Computed values

1. TaGe [F-43m, #216]: DFT (PBEsol) (remark: without LO-TO splitting) ω_max(Γ) 239 1/cm
2. Cd5SSe2Te2 [R3m, #160], uniaxially strained by -1% along [0001]: DFT (PBE) length of lattice vector a 4.479 Å, c 54.19 Å, theoretical density 5.330 g/cm³, ⟨dNN⟩ 2.683 Å, d_min(Se–first shell) 2.668 Å, largest Se–ligand distance in the first coordination shell 2.713 Å